First-principles data

compound & space group & system & functional & remark & result \\
\hline
PbTi3O7 (100) surface & No. 11 & - & DFT-r2SCAN & - & ionisation energy 7.18 eV \\
MgVO3 & No. 2 & temperature: 600 & Boltzmann equation in r2SCAN+U & without scattering by spins & κ_l,avg at T = 600 K from r²SCAN+U 5.60 W/(m K); smallest principal value of the lattice thermal conductivity tensor at 600 K from the Boltzmann transport equation with r²SCAN+U 5.20 W/(m K); lattice thermal conductivity anisotropy κ_max/κ_min at 600 K (r2SCAN+U, BTE) 1.20 \\
Cr2SiO5 & No. 2 & - & DFT-r2SCAN & - & shear modulus G 107 GPa; Young's modulus E 267 GPa \\
CsGaGe28P4 & No. 216 & temperature: 300, bands: hse06, carriers: electrons, doping: 19 & AMSET without the carriers' screening of phonons (r2SCAN's bands fitted to HSE06's, with spin-orbit coupling) & - & n-type carrier mobility at room temperature computed with AMSET 872 cm²/(V s); second-best-axis μ_n at room temperature computed with AMSET 872 cm²/(V s); POP share of the total electron scattering rate at room temperature (pure crystal) 96 %; intrinsic electron–polar-phonon scattering rate at room temperature 9.9 per ps; electron mobility at n = 10¹⁹ cm⁻³ and 300 K (AMSET) 454 cm²/(V s); AMSET n-type conductivity at room temperature for n = 10¹⁹ cm⁻³ 727 S/cm \\